Calculations on NdIr3 [R-3m] with r2SCAN yield a shear modulus G of 60 GPa and an elastic modulus (E) of 165 GPa.
Calculations on LaPt3 [Pm-3m, no. 221] with r2SCAN yield a shear modulus G of 49 GPa and an elastic modulus (E) of 134 GPa.
With r2SCAN, we obtain for RhSi2O(PO4)3 [P321, no. 150] a shear modulus G of 42 GPa and an elastic modulus (E) of 97 GPa.
Calculations on La3CdO [Imma, no. 74] with r²SCAN+rVV10 yield a shear modulus G of 34 GPa and an elastic modulus (E) of 87 GPa.
Calculations on Zn3Cr3O8 [R-3m, no. 166] with r²SCAN+rVV10 yield a shear modulus G of 74 GPa and an elastic modulus (E) of 197 GPa.
Calculations on Fe2Ga3 [P-3m1, no. 164] with PBEsol yield a shear modulus G of 61 GPa and an elastic modulus (E) of 158 GPa.
Calculations on Mg3Pd3Zn2 [R3m, no. 160] with r2SCAN yield a shear modulus G of 27 GPa and an elastic modulus (E) of 75 GPa.
Calculations on Ti4NiSi4 [Pnma, no. 62] with r2SCAN yield a shear modulus G of 73 GPa and an elastic modulus (E) of 189 GPa.
With r2SCAN, we obtain for Ti3MoAl2 [P-3m1, no. 164] a shear modulus G of 76 GPa and an elastic modulus (E) of 193 GPa.
With r²SCAN+rVV10, we obtain for AsPO4 [Pnma, no. 62] a shear modulus G of 27 GPa and an elastic modulus (E) of 67 GPa.
With r2SCAN, we obtain for Ga2SiS [I-42d, no. 122] a shear modulus G of 41 GPa and an elastic modulus (E) of 102 GPa.
Calculations on LaSbO4 [P2_1/c, no. 14] with r²SCAN+rVV10 yield a shear modulus G of 61 GPa and an elastic modulus (E) of 162 GPa.